Simulation summary

1. BaAg2Ge2 in I4/mmm: r2SCAN color coordinate difference a* − b* -1
2. MgIrB in #180: r2SCAN color coordinate difference a* − b* -1